compound, space group, case, method, remark, result
Ta2GaC MAX phase, P63/mmc, "Bi substituting for Ga, 1 in 8", DFT-r2SCAN, -, unit-cell parameter a 3.132 angstrom; cell parameter along the c axis 13.62 angstrom; mean dopant–neighbour distance over the 12 closest atoms 3.017 angstrom; relative variation of the volume per atom 2.107 %
MgIn₂, I4/mmm, -, DFT-PBEsol, -, unit-cell parameter a 3.304 angstrom; cell parameter along the c axis 12.97 angstrom
ZnAl2Te4, I-4, "Fe substituting for Zn, 1 in 5", DFT-HSE06, -, unit-cell parameter a 6.052 angstrom; cell parameter along the c axis 11.85 angstrom; mean dopant–neighbour distance over the 4 closest atoms 2.689 angstrom; relative variation of the volume per atom 0.324 %
Ba3CaF8, I4/mmm, -, DFT-r2SCAN, -, unit-cell parameter a 6.014 angstrom; cell parameter along the c axis 11.98 angstrom
Mg₂NiAg, P4/mmm, "substitutional Au impurity at the Ag site, 1 out of 8", DFT-r2SCAN, "doubtful: the k-mesh, or the interpolation on it, may be too coarse", unit-cell parameter a 3.086 angstrom; cell parameter along the c axis 6.646 angstrom; mean dopant–neighbour distance over the 14 closest atoms 2.984 angstrom
BaIrPdO₆, P312, -, DFT-PBEsol, -, unit-cell parameter a 5.231 angstrom; cell parameter along the c axis 5.656 angstrom; ρ 6.590 g cm⁻³; avg. NN distance rNN 2.017 angstrom; minimum distance between any two atoms 1.932 angstrom
WSnS₂Te₂, P1, -, r2SCAN+D3(BJ), -, unit-cell parameter a 3.593 angstrom; unit-cell edge length b 6.342 angstrom; cell parameter along the c axis 13.44 angstrom
LN-type ZnTiO₃, -, "substitutional W impurity at the Zn site, 1 out of 8", DFT-r2SCAN, -, unit-cell parameter a 5.102 angstrom; cell parameter along the c axis 13.80 angstrom; mean dopant–neighbour distance over the 6 closest atoms 2.079 angstrom; relative variation of the volume per atom 0.675 %
Cu₂NiSiO₅, C2/m, -, DFT-r2SCAN, -, unit-cell parameter a 9.318 angstrom; unit-cell edge length b 6.230 angstrom; cell parameter along the c axis 7.925 angstrom; ρ 4.838 g cm⁻³; avg. NN distance rNN 1.761 angstrom; β (conventional cell) 118.7 degrees
Cs₄SSe, R-3m, -, DFT-r2SCAN, -, unit-cell parameter a 5.870 angstrom; cell parameter along the c axis 28.78 angstrom
ScBi₂AlO₆, P2₁/c, "substitutional Pb impurity at the Bi site, 1 out of 8", DFT-r2SCAN, -, unit-cell parameter a 5.451 angstrom; unit-cell edge length b 5.603 angstrom; cell parameter along the c axis 9.516 angstrom; mean dopant–neighbour distance over the 8 closest atoms 2.571 angstrom; relative variation of the volume per atom -0.004 %
SrPdP, P63/mmc, -, DFT-r2SCAN, -, unit-cell parameter a 4.134 angstrom; cell parameter along the c axis 8.936 angstrom; ρ 5.652 g cm⁻³; avg. NN distance rNN 2.681 angstrom; minimum distance between any two atoms 2.387 angstrom
Ca₂MnBr₆, -, "substitutional Se impurity at the Br site (next to 2 Ca and 1 Mn) in a sheet, 1 out of 18", DFT-r2SCAN, -, unit-cell parameter a 4.107 angstrom; unit-cell edge length b 21.37 angstrom; out-of-plane distance between the outermost atoms 3.249 angstrom; mean dopant–neighbour distance over the 3 closest atoms 2.714 angstrom; relative change in area per atom -0.448 %
MnFePtNi, Imm2, "substitutional Cu impurity at the Ni site, 1 out of 8", DFT-PBEsol, -, unit-cell parameter a 3.618 angstrom; unit-cell edge length b 3.668 angstrom; cell parameter along the c axis 7.305 angstrom; mean dopant–neighbour distance over the 12 closest atoms 2.599 angstrom; relative variation of the volume per atom 0.366 %
A15 V₃Co, -, "substitutional W impurity at the Co site, 1 out of 8", DFT-r2SCAN, -, unit-cell parameter a 4.646 angstrom; mean dopant–neighbour distance over the 12 closest atoms 2.641 angstrom; relative variation of the volume per atom 1.976 %
Zr3RhCu2Al3, P-62m, -, DFT-r2SCAN, -, unit-cell parameter a 6.565 angstrom; cell parameter along the c axis 4.046 angstrom